Task: estimate the r2SCAN meta-GGA result for B6O3N4 (P6_3/m).
Answer: bulk modulus B 99 GPa

Task: estimate the r2SCAN meta-GGA result for HgMnTeO6 (Pna2_1).
Answer: bulk modulus B 162 GPa

Task: estimate the r²SCAN+rVV10 result for Mg7AlSbTe7 (Pmm2).
Answer: bulk modulus B 40 GPa

Q: What does r²SCAN+rVV10 give for yellow-phase rubidium tin iodide?
A: The bulk modulus B is 16 GPa.

Task: estimate the r2SCAN meta-GGA result for Sc4VC4Br (R-3m).
Answer: bulk modulus B 140 GPa

Task: estimate the r2SCAN meta-GGA result for Al2Si2O7 (P-1).
Answer: bulk modulus B 154 GPa

Task: estimate the DFT (PBEsol) result for Cu(HSO4)2 (P21/c).
Answer: bulk modulus B 28 GPa

Q: What does r2SCAN meta-GGA give for CaFe4B4 (P4_2/n)?
A: The bulk modulus B is 157 GPa.

Q: What does r2SCAN meta-GGA give for Ag7Hg(AsO4)(SO4)Te2 (P2_1)?
A: The bulk modulus B is 47 GPa.

Q: What does r2SCAN meta-GGA give for LiTi5O8 (C2/m)?
A: The bulk modulus B is 109 GPa.

Task: estimate the r²SCAN+U result for Fe2GeO4 (iron orthogermanate) (Fd-3m).
Answer: bulk modulus B 186 GPa
As measured, it has a bulk modulus of 196 GPa.

Task: estimate the r²SCAN+rVV10 result for Ca2Sc2O5 (P-3m1).
Answer: bulk modulus B 107 GPa